Q: What does revTPSS give for InFe2Nb in Fm-3m ((110) in-plane biaxial strain of +2%)?
A: The density of states within about 0.2 eV of the Fermi level is 0.264 states/eV per atom, the mean Fermi velocity is 1.420 10⁵ m/s, the energy relative to the unstrained cell is 12.68 meV/atom and the mean in-plane stress, positive in tension is 7.333 GPa.

Q: What does DFT-r2SCAN give for SrCaO2 in P4/mmm (at 8 GPa)?
A: The lowest optical phonon at the zone centre (negative if imaginary) is 152.8 cm⁻¹, the mean lattice thermal conductivity at 300 K is 16.46 W/(m K), the lattice thermal conductivity across the c axis at 300 K is 17.40 W/(m K), the lattice thermal conductivity along the c axis at 300 K is 14.59 W/(m K) and the mean lattice thermal conductivity at 300 K with a single isotope of each element is 16.68 W/(m K).

Task: estimate the DFT-PBEsol result for IrTi5 in Cmmm.
Answer: energy of formation -0.36 eV per atom

Task: estimate the DFT-PBEsol result for CoBi2O6 in P-31m (+0.8% uniaxial strain along [0001]).
Answer: net moment 0.31 μB per atom

Q: What does DFT-PBEsol give for Sr2NH in P-3m1 (at the lattice parameters of Ba2NH) (remark: without LO-TO splitting)?
A: The top optical phonon is 571 cm⁻¹.

Task: estimate the PET-MAD-S 1.6 (machine-learned potential) result for AlAu2 in Cmc21.
Answer: volume 17.2 Å³ per atom

Task: estimate the PBE0 result for CdMgGe2As4 in I-4.
Answer: volume 24.9 Å³ per atom

Task: estimate the DFT (LDA) result for Cu3K3Sb2 in R-3m.
Answer: elastic constant C33 49.71 GPa, elastic constant C44 16.75 GPa, Poisson's ratio (Hill average) 0.294, longitudinal speed of sound in a polycrystal 3.143 km/s, transverse speed of sound in a polycrystal 1.698 km/s and elastic Debye temperature 192.1 K

Task: estimate the MACE-MPA-0+D3(BJ) (machine-learned potential) result for RbK4AuBi2 in R-3m.
Answer: energy of formation -0.41 eV per atom

Q: What does DFT-PBEsol give for TiBaF6 in R-3m (+2.4% uniaxial deformation along [11-20]) (remark: without LO-TO splitting)?
A: The top optical phonon is 602 cm⁻¹.

Task: estimate the DFT-HSE06 result for Ca3PBr3 in Pm-3m.
Answer: calculated band gap 2.57 eV

Q: What does B3PW91 give for SnTlCsF6 in P312?
A: The calculated smallest direct gap is 6.662 eV.